Simulation summary

At the HSEsol level, orthorhombic As2 Ca1 Cd1 K2 in Ibam, no. 72 shows a net magnetic moment μ of 0.00 Bohr magnetons per atom. At the HSE06 level, K3VO4 in I-42m shows a theoretical minimum vertical gap between the valence and conduction bands of 5.51 eV. According to the Bethe-Salpeter equation (on r2SCAN's bands), monoclinic F7 Pb2 Y1 in C2/c, no. 15 has a BSE binding energy of the lowest singlet exciton of 0.715 eV, an energy of the first bright exciton relative to the lowest singlet exciton of 146 meV, an energy of the first non-dark singlet exciton relative to the lowest singlet of 146 meV and a singlet–triplet exchange splitting of the lowest exciton of 454.6 meV. At the r²SCAN level, tetragonal Ac1 Co2 Ge2 in I4/mmm, no. 139 shows a net magnetic moment μ of 0.00 Bohr magnetons per atom. According to r²SCAN, monoclinic Au2 F7 K1 in C2/c, no. 15 has a formation energy per atom of -1.58 eV atom⁻¹. In experiments on HBO2 (cubic, P-43n), the density is 2.487 g/cm³ (single crystal). According to r²SCAN, HBO2 in P212121 has a volumetric mass density of 2.64 g/cm3, a decomposition energy ΔEd (compound minus competing phases) of 41 meV atom⁻¹ and an atomization energy per atom of 5.52 eV atom⁻¹. According to HSE06, cubic double perovskite strontium aluminum tantalate has a net magnetic moment μ of 0.00 Bohr magnetons per atom. At the PBE0 level, matlockite-type lead fluorobromide shows a theoretical minimum vertical gap between the valence and conduction bands of 4.25 eV, a volumetric mass density of 7.39 g/cm3 and a decomposition energy ΔEd (compound minus competing phases) of -20 meV atom⁻¹.